Calculated properties

B3LYP-D4/C-PCM with no outer waters gives the water-solvated [Hf(C<sub>2</sub>H<sub>5</sub>NO<sub>2</sub>)(OH)<sub>4</sub>(H<sub>2</sub>O)] complex (distorted octahedral, singlet, ligand bound by 1 carboxyl O, protonated at amine N; ligand, in any protonation state: glycinate) a distance from the Hf center to the coordinated carboxyl oxygen of 2.190 Å, a length of the shortest Hf–OH bond of 2.016 Å, a maximum Hf–O bond length to a hydroxide ligand of 2.112 Å and a Hf–O(water) bond distance of 2.377 Å.